[r²SCAN+U] NiSr₂O₃Cl [P4/nmm]: V/N = 15.4 Å3/atom